First-principles data

Formula  System  Functional  Remark  Result
a-InGaZnO (In:Ga:Zn = 1:1:2)  Zn atom (bonded to 4 O at 1.88 to 2.32 Å), defect-free quenched configuration #7  r2SCAN with semicore states  such values missed their lab check; a learned potential made the glass  ⁶⁷Zn C_Q 35.6 MHz
a-InGaZnO (In:Ga:Zn = 3:2:1)  Zn atom (neighbours O at 2.00, 2.05, 2.06 and 2.07 Å; H at 1.71 Å; nearest metal In at 3.08 Å; 1.71 Å from the defect) at an O vacancy with one H 2.9 Å away (charge -1; as H on metal; the missing O was bonded to 1 In, 1 Ga and 2 Zn; the metals nearest to the vacant site are Ga at 1.7 Å, In at 1.9 Å, Zn at 2.2 Å, Zn at 2.3 Å and In at 3.6 Å)  HSE06 on r2SCAN geometries  such values missed their lab check; a learned potential made the glass; it may ionize in a larger cell; metals trap two of the electrons, and in HSE06 such forms are almost never as stable as charge +1  ⁶⁷Zn C_Q 17.8 MHz; electric-field-gradient (EFG) asymmetry η 0.47
amorphous In-Zn-O with In:Zn = 1:2  Zn atom (bonded to 3 O and 1 H; to 4 O without the defect; 1.65 Å from the defect) at an O vacancy holding one H (charge +1; as H on metal; the missing O was bonded to 3 Zn; nearest metals Zn at 1.7 Å, Zn at 1.8 Å, Zn at 2.7 Å, Zn at 2.9 Å and Zn at 3.2 Å)  LAK on r2SCAN geometries  such values missed their lab check; a learned potential made the glass  ⁶⁷Zn C_Q 10.9 MHz
amorphous Ga-Zn-O with Ga:Zn = 1:2  Zn atom (bonded to 4 O; 3.70 Å from the defect) at an O vacancy with one H 2.8 Å away (charge -1; as H on metal; the missing O was bonded to 3 Ga; the metals nearest to the vacant site are Ga at 1.5 Å, Ga at 1.6 Å, Ga at 2.5 Å, Zn at 3.3 Å and Zn at 3.7 Å)  LAK on r2SCAN geometries  such values missed their lab check; a learned potential made the glass; metals trap two of the electrons, and in HSE06 such forms are almost never as stable as charge +1  ⁶⁷Zn C_Q 12.4 MHz
amorphous Ga-Zn-O with Ga:Zn = 1:5  Zn atom (bonded to 4 O; 2.58 Å from the defect) at interstitial H (charge +1; as a hydroxyl; nearest metals Zn at 2.4 Å, Zn at 2.5 Å, Zn at 2.6 Å, Zn at 2.6 Å and Ga at 2.8 Å)  HSE06 on r2SCAN geometries  such values missed their lab check; a learned potential made the glass  ⁶⁷Zn C_Q -17.9 MHz
amorphous Ga-Zn-O with Ga:Zn = 2:1  Zn atom (bonded to 4 O at 1.92 to 2.09 Å), defect-free quenched configuration #8  r2SCAN with semicore states  such values missed their lab check; a learned potential made the glass  ⁶⁷Zn C_Q 23.2 MHz
amorphous In-Ga-Zn oxide (In:Ga:Zn = 5:1:6)  Zn atom (bonded to 4 O; 2.77 Å from the defect) at an O vacancy with one H 2.6 Å away (charge -1; as H on metal; the missing O was bonded to 2 In and 2 Zn; the metals nearest to the vacant site are In at 1.6 Å, In at 1.9 Å, Zn at 2.6 Å, Zn at 2.7 Å and Zn at 2.9 Å)  LAK on r2SCAN geometries  such values missed their lab check; a learned potential made the glass; it may ionize in a larger cell; metals trap two of the electrons, and in HSE06 such forms are almost never as stable as charge +1; the sign means little, as η is near 1  ⁶⁷Zn C_Q 26.6 MHz
a-InGaZnO (In:Ga:Zn = 1:1:4)  Zn atom (bonded to 4 O; 3.56 Å from the defect) at an O vacancy with one H 3.4 Å away (charge -1; as H on metal; the missing O was bonded to 1 Ga and 2 Zn; the metals nearest to the vacant site are Zn at 1.6 Å, Zn at 1.7 Å, Zn at 2.1 Å, Zn at 2.2 Å and Zn at 3.3 Å)  HSE06 on r2SCAN geometries  such values missed their lab check; a learned potential made the glass; it may ionize in a larger cell; metals trap two of the electrons, and in HSE06 such forms are almost never as stable as charge +1; includes a lasting rearrangement of the glass  ⁶⁷Zn C_Q 14.3 MHz
a-InGaZnO (In:Ga:Zn = 5:1:3)  Zn atom (neighbours O at 1.95, 1.95, 1.97 and 2.09 Å; nearest metal In at 2.85 Å; 2.23 Å from the defect) at an O vacancy (charge +2; the missing O was bonded to 2 In and 2 Zn; nearest metals In at 2.1 Å, Zn at 2.2 Å, In at 2.6 Å, Zn at 2.8 Å and In at 3.4 Å)  LAK on r2SCAN geometries  such values missed their lab check; a learned potential made the glass  ⁶⁷Zn C_Q 21.9 MHz; electric-field-gradient (EFG) asymmetry η 0.70
amorphous In-Zn oxide (In:Zn = 1:3)  Zn atom (bonded to 4 O; 3.09 Å from the defect) at interstitial H (charge +1; as a hydroxyl; nearest metals Zn at 2.2 Å, Zn at 2.5 Å, In at 2.7 Å, In at 2.8 Å and Zn at 2.8 Å)  r²SCAN  such values missed their lab check; a learned potential made the glass  ⁶⁷Zn C_Q -18.6 MHz; electric-field-gradient (EFG) asymmetry η 0.89
amorphous In-Zn-O with In:Zn = 1:5  Zn atom (bonded to 4 O; 2.54 Å from the defect) at an O vacancy with one H 2.2 Å away (charge -1; as H on metal; the missing O was bonded to 4 Zn; the metals nearest to the vacant site are Zn at 1.6 Å, Zn at 1.6 Å, Zn at 1.9 Å, Zn at 2.3 Å and Zn at 3.4 Å)  HSE06 on r2SCAN geometries  such values missed their lab check; a learned potential made the glass; it may ionize in a larger cell; metals trap two of the electrons, and in HSE06 such forms are almost never as stable as charge +1  ⁶⁷Zn C_Q 24.4 MHz
amorphous In-Zn-O with In:Zn = 1:1  Zn atom (bonded to 4 O; 2.61 Å from the defect) at interstitial H (charge -1; as H on metal; nearest metals In at 1.8 Å, Zn at 2.6 Å, In at 3.1 Å, Zn at 3.1 Å and Zn at 3.1 Å)  LAK on r2SCAN geometries  such values missed their lab check; a learned potential made the glass; usually not the lowest form at this charge  ⁶⁷Zn C_Q -23.6 MHz